First-principles data

* hexagonal K4Na2SbBi [#187], -2.4% uniaxial strain along [1-100]: GW (G0W0 from HSE06) calculated VBM–CBM gap 0.87 eV
* Mn2AgAl3 [P4/mmm]: PBEsol+SOC calculated VBM–CBM gap 0.00 eV
* orthorhombic AuIn2 [#62]: DFT-LDA calculated VBM–CBM gap 0.00 eV; vs experiment: AuIn2 (Fm-3m): band gap 0 eV (a metal, no gap)
* cubic Cd7Al [#225]: HSE06 hybrid DFT calculated VBM–CBM gap 0.00 eV
* gray As [R-3m]: HSE12s calculated VBM–CBM gap 0.00 eV; vs experiment: As (amorphous): band gap 1.18 eV (300 K)
* orthorhombic ordered Cd0.75Zn0.25S0.25Te0.25Se0.5 [#38]: vdW-DF2 calculated VBM–CBM gap 0.00 eV
* reidite (ZrSiO4) [I41/a], +1.5% biaxial strain in the (110) plane: vdW-DF3-opt2 calculated VBM–CBM gap 4.13 eV; vs experiment: unstrained ZrSiO4 (amorphous): band gap 6.0 eV
* NaLi2MoF6 [R-3]: DFT (PBEsol) calculated VBM–CBM gap 1.92 eV